Computed values

rhombohedral FeAsO3 (R3m)
functional: SevenNet-l3i5 (machine-learned potential)
remark: not the ground state
mean atomic volume: 13.5 Å^3/atom